DFT results

We ran LDA on the (001) surface of FeB-type TiSi (Pnma) (5.0 Å film) and found that its work function Φ is 4.48 eV.

When the CuS(001) surface (Cmcm, no. 63) (21.1 Å slab) is calculated with PBE, the work function Φ is 3.04 eV.

When the fcc Au(001) surface (8.3 Å slab) is calculated with r2SCAN, the work function Φ is 5.05 eV. As measured, it has a work function of 5.47 eV (fcc, single crystal, (001) face).

We ran PBEsol on the (100) surface of monoclinic CoGe (C2/m) (11.4 Å film) and found that its work function Φ is 4.57 eV.

When sulfur-site antimony (Sb_{S}) in a sheet of GeS (Sb doping level: 12.5%) is calculated with r2SCAN, the work function Φ is 4.78 eV.

We ran r2SCAN on the B1 InP(001) surface (16.4 Å slab) and found that its work function Φ is 4.72 eV. Experimentally, InP (zincblende, F-43m) has a work function of 4.65 eV.

When the δ-AuSn(10-10) surface (3.8 Å slab) is calculated with PBE, the work function Φ is 4.30 eV.

We ran revPBE+D3(BJ) on the Mg3Sn(111) surface (Pm-3m, no. 221) (5.1 Å slab) and found that its work function Φ is 3.91 eV.

When the B2 ZrOs(110) surface (11.6 Å slab) is calculated with PBE, the work function Φ is 4.33 eV.

When the rutile RuO2(001) surface (6.2 Å slab) is calculated with r2SCAN+rVV10, the work function Φ is 4.60 eV. When RuO2 (P42/mnm) is measured, the work function is 4.9 eV.

We ran RPBE on the NiFe(001) surface (Cccm, no. 66) (3.7 Å slab) and found that its work function Φ is 3.47 eV.

When the (110) surface of WAlAs (I4mm) (7.0 Å film) is calculated with PBE, the work function Φ is 4.09 eV.

We ran PBE on the CaC2(001) surface (Cmcm, no. 63) (11.9 Å slab) and found that its work function Φ is 2.40 eV.

We ran LDA on the CoCuAl(110) surface (F-43m, no. 216) (5.8 Å slab) and found that its work function Φ is 4.89 eV.

When the (001) surface of HfTa2C3 (Immm) (9.6 Å film) is calculated with PBEsol, the work function Φ is 4.37 eV.

When the SnPb2SiCGe3(010) surface (Amm2, no. 38) (20.7 Å slab) is calculated with PBE, the work function Φ is 4.41 eV.

We ran BLYP on the HfTiSi4(010) surface (Amm2, no. 38) (5.4 Å slab) and found that its work function Φ is 3.86 eV.

We ran r2SCAN on the CoPdSi2(001) surface (P21, no. 4) (4.6 Å slab) and found that its work function Φ is 4.73 eV.

When the CaF2-type CoSi2(111) surface (18.4 Å slab) is calculated with PBEsol, the work function Φ is 5.16 eV. In experiments on CoSi2 (Fm-3m), the work function is 4.4 eV.

We ran PBEsol on the Tl3InGa2C3(10-10) surface (P-62m, no. 189) (10.7 Å slab) and found that its work function Φ is 3.67 eV.

We ran PBE on the CaZrSi2(010) surface (Amm2, no. 38) (8.2 Å slab) and found that its work function Φ is 3.62 eV.

We ran HSE03 on antimony-site silicon (Si_{Sb}) (site 2 of 2) in a sheet of BiSb3O4Br4 (1 in every 6 substituted) (remark: doubtful) and found that its work function Φ is 4.51 eV.

When a (100)-cut slab of Y2Ni2Ge (slab thickness of about 8 Å, surface indexed in the ordered cell) is calculated with PBEsol, the work function Φ is 3.56 eV.

We ran PBEsol on the (0001) surface of rhombohedral Sb (R-3m) (14.7 Å film) and found that its work function Φ is 4.25 eV. When Sb (A7, R-3m) is measured, the work function is 4.56 eV (photoelectric).

When the V2TaMoC4(010) surface (C2/m, no. 12) (4.5 Å slab) is calculated with r2SCAN, the work function Φ is 4.32 eV.

When neutral antimony on the selenium site (Sb_{Se}) (3-fold site) in a sheet of Sb2Se3 (supercell of 35 atoms) is calculated with revPBE+D3(BJ) (remark: doubtful), the work function Φ is 5.06 eV.

We ran PBEsol on the WMoNi4(100) surface (C2/m, no. 12) (11.4 Å slab) and found that its work function Φ is 5.23 eV.

We ran PBEsol on the Sc2Ni2Sn(100) surface (P4/mbm, no. 127) (3.5 Å slab) and found that its work function Φ is 3.29 eV.

We ran PBEsol on the HfTi3N2(010) surface (Amm2, no. 38) (13.9 Å slab) and found that its work function Φ is 3.64 eV.

We ran PBEsol on the (100) surface of PtNiSi2 (Pmn21) (10.6 Å film) and found that its work function Φ is 4.95 eV.

We ran PBEsol on the (100) surface of FeCoB2 (I-4m2) (7.3 Å film) and found that its work function Φ is 5.06 eV.

When the BaCu2As2(101) surface (I4/mmm, no. 139) (11.8 Å slab) is calculated with r2SCAN, the work function Φ is 4.49 eV.